| Formula | Space group | Method | Remark | Result |
|---|---|---|---|---|
| Li4Y5Tl4 | I4/m | DFT-r2SCAN | - | total ms (with SOC) 1.14 μB per formula unit |
| ClCu3I2 | Imm2, #44 | r2SCAN+rVV10 shifted to the HSE06 gap | - | n (E ∥ a, λ = 589 nm) 2.35; index of refraction along b at a wavelength of 589 nm 2.36; refractive index along the c axis at 589 nm 2.35 |
| Er2K3S6Y | C2/m, #12 | DFT-HSE06 | 4f levels left out | computed band-gap energy 3.27 eV |
| PtW | Amm2, #38 | DFT-r2SCAN | - | unscreened plasma energy of the conduction electrons 3.00 eV; minimum Drude plasma frequency over polarization directions 2.73 eV; solar absorptance of an opaque sample 39 %; luminous transmittance of a 10 nm thick film 13 %; energy width ΔE of the hyperbolic window 0.00 eV; average interband ε₂ between 800 and 2500 nm 52 |
| AgSe4Te | P2/c, #13 | r2SCAN+rVV10 | - | elastic modulus c11 54.9 GPa; elastic modulus c12 35.7 GPa; elastic modulus c13 33.3 GPa; elastic modulus c22 52.0 GPa; elastic modulus c23 27.5 GPa; elastic modulus c33 54.9 GPa |
| BaCa2CuMg | P4/mmm, #123 | DFT-r2SCAN | - | mean atoms-in-molecules (AIM) basin volume for Ba 41.3 Å3; mean atoms-in-molecules (AIM) basin volume for Ca 21.0 Å3; mean atoms-in-molecules (AIM) basin volume for Mg 23.4 Å3; mean atoms-in-molecules (AIM) basin volume for Cu 60.6 Å3 |
| Ta4RhPt3 | C2/m | DFT-r2SCAN | - | V/N 16.0 Å³/atom |
| Pt2RhTa3 | P4/mmm, #123 | DFT-r2SCAN | - | incompressibility 263 GPa |
| Mg3Sc | P6_3/mmc, #194 | DFT-r2SCAN | - | Sc-site Vzz 1.03 ×10²¹ V/m²; EFG asymmetry parameter η at the Sc site 0.03; magnitude of e²qQ/h at the Sc site 5.49 MHz; highest Sc NQR frequency 1.18 MHz; Mg-site Vzz 0.67 ×10²¹ V/m²; EFG asymmetry parameter η at the Mg site 0.70 |
| minrecordite (C2CaO6Zn) | - | DFT-r2SCAN | - | mean atoms-in-molecules (AIM) basin volume for Ca 11.9 Å3; mean atoms-in-molecules (AIM) basin volume for Zn 8.7 Å3; mean atoms-in-molecules (AIM) basin volume for C 3.1 Å3; mean atoms-in-molecules (AIM) basin volume for O 13.4 Å3 |
| Al5Ba5Sb | P-6m2, #187 | DFT-r2SCAN | - | product of resistivity and electron mean free path along the least favourable axis 174 ×10⁻¹⁶ Ω m² |
| EuH4Mg | Cmc2_1, #36 | DFT-r2SCAN | - | electron effective mass along [100] 0.63 m0; electron effective mass along [010] 1.0 m0; conduction-band effective mass along c 1.2 m0 |
| O9Sr4Ta2 | P6_3/m, #176 | DFT-r2SCAN | - | Pugh's ductility index (B/G) 2.15; longitudinal speed of sound 5.06 km s⁻¹; transverse speed of sound 2.71 km s⁻¹; Debye velocity 3.03 km s⁻¹; Debye temperature 360 K; amorphous limit of the lattice thermal conductivity 0.93 W/mK |
| K3Ca2UO6 | C2/m | r2SCAN+U | - | valence-band separation Ev1 − Ev2 within the VBM spin channel 1.53 eV; absolute energy difference between the majority- and minority-spin VBMs 1.44 eV |
| Fe2Ir5V | Fmm2, #42 | DFT-r2SCAN | - | incompressibility 287 GPa |
| ordered Mg0.5Zn0.5TiO3 | C2/c, #15 | DFT-r2SCAN | - | shortest Ti–O bond length 1.76 Å; shortest Zn–O bond length 2.05 Å; shortest Mg–O bond length 2.08 Å |
| Cl8Cs6Ra | Fm-3m, #225 | r2SCAN+rVV10 | - | electron effective mass m* 0.45 m0 |
| AuBa2S3 | Immm, #71 | r2SCAN+rVV10 | - | elastic modulus c44 22.6 GPa; elastic modulus c55 14.5 GPa; elastic modulus c66 22.2 GPa |
| CsAg2Sc3Te6 | C2/m | r2SCAN+rVV10 | - | 5s orbital population per Te atom (occupied states) 1.8; VBM-referenced center of mass of the occupied Te 5s partial DOS -11.14 eV; 5p orbital population per Te atom (occupied states) 4.7; VBM-referenced center of mass of the occupied Te 5p partial DOS -2.59 eV |
| Al3La2Mn | R-3m, #166 | DFT-r2SCAN | - | La 5d contribution to N(EF) in states per eV per La atom 0.70; La 4f contribution to N(EF) in states per eV per La atom 0.11; Mn 3d contribution to N(EF) in states per eV per Mn atom 0.50; Al 3p contribution to N(EF) in states per eV per Al atom 0.27 |
| YPd3AuB | P6/mmm | DFT-r2SCAN | - | average QTAIM charge of Y 1.84 e; average QTAIM charge of Pd -0.43 e; average QTAIM charge of Au -0.68 e; average QTAIM charge of B 0.13 e |
| Ag2Mg3Sn | P4/mmm, #123 | DFT-r2SCAN | - | Ag-site Vzz 1.01 ×10²¹ V/m²; EFG asymmetry parameter η at the Ag site 0.00; Sn-site Vzz -6.62 ×10²¹ V/m²; EFG asymmetry parameter η at the Sn site 0.00 |
| BaLaNi10 | Pmmm, #47 | DFT-r2SCAN | - | Ba 5d contribution to N(EF) in states per eV per Ba atom 0.18; La 5d contribution to N(EF) in states per eV per La atom 0.21; La 4f contribution to N(EF) in states per eV per La atom 0.043; Ni 3d contribution to N(EF) in states per eV per Ni atom 0.69 |
| Ba3Ge4Rh4 | I-43m, #217 | DFT-r2SCAN | - | real dielectric function ε1(633 nm) 2.2; imaginary dielectric function ε2(633 nm) 13 |